Computed values

r²SCAN+rVV10 gives francium chloride (FrCl3) [R-3m] a volume of 32.0 Å3/atom. PBEsol, harmonic predicts that terbium iron nitride (Tb3Fe2N5) [Immm] has a PBEsol frequency of the lowest zone-center optical mode (imaginary given as negative) of 80 1/cm, a highest Γ-point phonon frequency without LO-TO splitting (PBEsol) of 700 1/cm, a lowest cell-doubling zone-boundary phonon frequency from PBEsol (imaginary frequencies given as negative) of 52 1/cm, a PBEsol frequency of the most unstable phonon mode (negative, or 0 if no mode is unstable) of 0 1/cm, an ω_max (PBEsol phonons) of 839 1/cm and a mean vibrational frequency calculated with the PBEsol functional of 335 1/cm. r2SCAN predicts that magnesium palladium phosphide (MgPdP) [P-62m] has an E_form of -0.66 eV atom⁻¹. r2SCAN predicts that Ca2ZnSn3 intermetallic [P63/mmc] has a quasi-static Q_LSPR (−ε1/ε2) at 250 nm of 0.40, a reflectance (250 nm) of 47 % and a daylight transmittance at a film thickness of 10 nm of 13 %. r2SCAN predicts that zirconium selenide (Zr3Se4) [P63/m] has an rms Fermi velocity of 3.74 10⁵ m/s and an ωp,max/ωp,min of 1.17. r2SCAN predicts that iridium cadmium boride (Ir4CdB3) [Pmmm] has a magnetic moment per atom of 0.00 μ_B/atom. r2SCAN predicts that Na2Au3Si [R-3m] has a magnetic moment per atom of 0.00 μ_B/atom. r²SCAN+rVV10 predicts that magnesium cobalt germanide (MgCoGe) [P4/nmm] has an E_form of -0.21 eV atom⁻¹. HSE06 gives Zn2HfO(PO4)2 [I4cm] a theoretical minimum direct band gap of 4.87 eV and a theoretical electronic band gap Eg with SOC included of 4.81 eV. HSE06 predicts that LiBeBi intermetallic [Pnma] has a theoretical VBM–CBM gap of 0.62 eV. r2SCAN gives iridium platinum boride (IrPt2B3) [P-3m1] an E_form of -0.16 eV atom⁻¹. HSE06 gives zirconium osmium platinum antimonide (Zr2OsPtSb2) [P-4m2] a theoretical minimum direct band gap of 1.95 eV.